First-principles data

GGA-PBEsol run on Sr2OBrI (C2/m) finished: compression modulus = 20 GPa
r²SCAN run on TaSiC₂ (R3m, rhombohedral) (remark: doubtful) finished: c-axis length = 16.59 Å
GGA-PBEsol run on Ag₂TeS (Cmc2₁, orthorhombic) finished: compression modulus = 57 GPa
vdW-DF3-opt1 run on Pd, [110] axis strained uniaxially by +3.6% finished: mean density of states in a window of roughly ±0.2 eV centred on EF = 2.178 states/eV per atom, Fermi-surface average of vF = 2.959 10⁵ m/s
r²SCAN run on Pd₈TeS (P-4, tetragonal), -1.6% (001) biaxial strain finished: average volume per atom = 15.9 Å³/atom
r²SCAN run on FeCo₂PdN (P4/mmm, tetragonal), +2.25% shear deformation between [110] and [001] finished: magnetization M = 1.33 Bohr magnetons per atom
r²SCAN run on Sn3Si7 (I-4m2), -1.5% uniaxial strain along [110] finished: total energy per atom referenced to zero strain = 1.591 meV per atom, uniaxial stress (+ tensile, − compressive) = -1.397 GPa
GGA-PBEsol run on IrNiSi₂ (Pmm2, orthorhombic) finished: electrical resistivity at 300 K = 24.1 μΩ-cm